When YOsH3 (space group #63) is calculated with PBEsol, the net moment is 0.00 μB/atom.
When Mg2CoH5 (magnesium cobalt hydride) (space group #107) is calculated with r2SCAN with independent particles and r2SCAN's gap, where absorption reaches 1 per μm (remark: by direct transitions alone, 1.40 eV above the indirect gap), the photon energy at which absorption reaches 1 per μm is 1.59 eV.
We ran r2SCAN+rVV10 on NaBaGe2 (space group Pnma) and found that its density is 4.56 g/cm³, its energy above competing phases is 10 meV/atom, its cohesive energy is 3.40 eV/atom and its states at Fermi level is 0.55 per eV per atom.
We ran r2SCAN+rVV10 on GaBr2 (gallium dibromide) (space group #52) and found that its density is 4.15 g/cm³, its energy above competing phases is 21 meV/atom and its cohesive energy is 2.82 eV/atom. Experimentally, GaBr2 (phase not stated) has a density of 3.471 g/cm³.
When BaBC3N3 (space group #167) is calculated with r2SCAN, the calculated band gap is 2.22 eV.
When Ba2MnZnSb2F2 (space group P-4m2) is calculated with r2SCAN, averaged at 300 K, the mean hole mass is 0.93 mₑ.
When LuSi2 (lutetium disilicide) (space group #63) is calculated with r2SCAN, for the best-conducting or the mean polarisation (remark: above a zero of ε1 at 1.83 eV that is too damped to count), the energy of the lowest plasmon for the best-conducting or the mean polarisation is 16.79 eV.
When LiMg3Pt2 (space group #224) is calculated with r2SCAN+rVV10, the width of the hyperbolic range of photon energy is 0.00 eV, the chroma C* is 6, the lightness L* is 84, the redness a* is 4, the yellowness b* is 5 and the least plasma energy over polarisations is 4.47 eV.
We ran r2SCAN+rVV10 on Na2Se2 (sodium diselenide) (space group #194) and found that its volume is 24.7 Å³/atom.
We ran r2SCAN on GaAlSe3 (space group #36) and found that its energy of formation is -0.83 eV/atom.
We ran r2SCAN+rVV10 on Rb2Te2 (space group Pbam) and found that its volume is 38.6 Å³/atom.
We ran r2SCAN on LuMgPd2 (space group #194) and found that its mean absorption of a small sphere in water from 700 to 1350 nm is 4.4 μm² per μm³ and its mean absorption of a small sphere in water from 400 to 700 nm is 29.3 μm² per μm³.
We ran r2SCAN+rVV10 on Mg2PbAs2 (space group P-3m1) and found that its volume is 24.3 Å³/atom.
When CsRbHfCl6 (space group F-43m) is calculated with r2SCAN, the highest vibration at Γ, without the longitudinal shift is 329 cm⁻¹, the strongest Raman line between 120 and 400 cm⁻¹ is 164 cm⁻¹, the scattering efficiency of the strongest Raman line between 120 and 400 cm⁻¹ is 174.6 10⁻⁹ per cm and steradian, the scattering efficiency of all the Raman lines between 120 and 400 cm⁻¹, longitudinal ones aside is 277.3 10⁻⁹ per cm and steradian and the share of the strongest Raman line between 120 and 400 cm⁻¹ in the spectrum's area is 62 %.
We ran r2SCAN on Ba2Hg2InSn (space group #187) and found that its density is 7.39 g/cm³, its energy above competing phases is 40 meV/atom, its cohesive energy is 2.40 eV/atom and its states at Fermi level is 0.37 per eV per atom.
When SrPt3B2 (space group #191) is calculated with r2SCAN, the density is 13.22 g/cm³ and the states at Fermi level is 0.28 per eV per atom.